Simulation summary

GeSi₃ (Cm) / r2SCAN / lowest optical-branch frequency at the BZ center (negative for an imaginary mode): 91.24 cm-1
Cs₂F₆NaRh (Fm3̄m) / CHGNet 0.3.0 (machine-learned potential) / atomic volume: 17.5 Å^3/atom
AsGa₄NP₂ (I4̄2m), +5.4% shear strain between [110] and [001] / GFN1-xTB (tight binding) / lowest optical-branch frequency at the BZ center (negative for an imaginary mode): 86.07 cm-1
Al₂InNSb₂ (Cm), on the lattice of InGa2NSb2 / HSE06 / computed energy gap: 0.00 eV